Q: What does hybrid DFT (HSE06) give for a neutral Te-on-Cd antisite (site 2 of 3) in PbCdSeTe (P1) (36-atom cell, from the pure elements) (remark: doubtful: it includes the strain energy of another functional's geometry)?
A: The formation enthalpy is 1.87 eV.